DFT results

[HSE06 ΔSCF on r2SCAN+rVV10 geometries] hydroxylated m-ZrO2(-111) at a bridging OH coverage of 4.5 nm⁻², surface Zr atom (bonded to 6 O, and to S of the adsorbate; 1.2 Å below the adsorbate-free surface's top heavy atom) beside reacted PhSH (split into C6H5S (on Zr) and H (on O)), coverage 0.75 per nm² (remark: its lab check passed, but had no case like this; other products may be lower; less sure for a transition metal in a compound): Zr 3d5/2 CLS relative to the substrate component = -0.02 eV